With DD-RSH-CAM, we obtain for interstitial F in MgZnO2 in Pmc21 (an ordered alloy) a distance from the F atom to its nearest neighbour, Mg (charge -1) of 1.94 Å.